compound & case & theory & remark & thermodynamic energy threshold E_thr at 0 K [eV] \\
\hline
gas-phase dissociative electron attachment e⁻ + MgCl(OSiMe3) → Mg(OSiMe3)⁻ + Cl & - & CCSD(T)//ωB97X-D3(BJ) & not checked against measurements & 3.33 \\
gas-phase dissociative ionization e⁻ + Ta(NMe2)2 → Ta(NMe2) + NMe2⁺ (rearranged) + 2 e⁻ & - & CCSD(T)//ωB97X-D3(BJ) & not checked against measurements & 9.75 \\
gas-phase dissociative ionization e⁻ + Nb(NMe2)3 → Nb(NMe2)2 + NMe2⁺ (rearranged) + 2 e⁻ & - & PBE0-D3(BJ)//ωB97X-D3(BJ) & not checked against measurements & 9.14 \\
gas-phase dissociative attachment (e + LaCl2(NiPr2) → NiPr2⁻ + LaCl2) & - & r2SCAN-D4//ωB97X-D3(BJ) & not checked against measurements & 2.87 \\
the gas-phase ion-pair formation e⁻ + LaCl2(NEt2) → LaCl2⁻ + NEt2⁺ (rearranged) + e⁻ & - & B2GP-PLYP-D3(BJ)//ωB97X-D3(BJ) & not checked against measurements & 7.57 \\
gas-phase dissociative ionization e⁻ + Pt(MeCp)Me → Pt(MeCp)⁺ + CH3 + 2 e⁻ & - & CCSD(T)//ωB97X-D3(BJ) & not checked against measurements; a ground state's spin is unsure & 9.65 \\
gas-phase dissociative ionization Pt(OH)(Me-amd) + e⁻ → Pt(OH) + Me-amd⁺ (rearranged) + 2 e⁻ & Me-amd: N,N'-dimethylacetamidinato & ωB97M-V//ωB97X-D3(BJ) & not checked against measurements & 11.96 \\
gas-phase dissociative ionization e⁻ + TaCl3(NMe2) → TaCl2(NMe2) + Cl⁺ + 2 e⁻ & - & CCSD(T)//ωB97X-D3(BJ) & not checked against measurements; a ground state's spin is unsure & 17.42 \\
the gas-phase dissociative ionization e⁻ + Pt(CO)2(NMe3) → Pt(CO)(NMe3) + CO⁺ + 2 e⁻ & - & B2GP-PLYP-D3(BJ)//ωB97X-D3(BJ) & not checked against measurements & 14.69 \\
the gas-phase dissociative ionization e⁻ + NbF5(OH2) → NbF5⁺ + H2O + 2 e⁻ & - & CCSD(T)//ωB97X-D3(BJ) & not checked against measurements & 14.10 \\
process TeH(NiPr2)(g) + e⁻ → TeH(g) + NiPr2⁺(g, rearranged) + 2e⁻ & - & r2SCAN-D4//ωB97X-D3(BJ) & not checked against measurements & 6.11 \\
the gas-phase dissociative electron attachment e⁻ + CrCp(NH2) → Cr(NH2)⁻ + Cp & - & ωB97M-V//ωB97X-D3(BJ) & not checked against measurements & 2.89 \\
the gas-phase dissociative ionization e⁻ + PH2(NiPr2) → PH2⁺ + NiPr2 + 2 e⁻ & - & B2GP-PLYP-D3(BJ)//ωB97X-D3(BJ) & not checked against measurements & 12.49 \\
the gas-phase dissociative electron attachment e⁻ + CoCp(CO)(NCMe) → CoCp(CO)⁻ + MeCN & NCMe: acetonitrile & r2SCAN-D4//ωB97X-D3(BJ) & not checked against measurements; the double hybrid and the other functionals disagree; a ground state's spin is unsure & -0.17 \\
gas-phase dissociative electron attachment e⁻ + SiCl(OMe)3 → SiCl(OMe)2 + OCH3⁻ & - & CCSD(T)//ωB97X-D3(BJ) & not checked against measurements & 3.80 \\
Cl-atom-loss DEA pathway of gaseous ScCl3(py), e⁻ + ScCl3(py) → ScCl2(py)⁻ + Cl & py: pyridine & r2SCAN-D4//ωB97X-D3(BJ) & not checked against measurements; a ground state's spin is unsure & 3.85 \\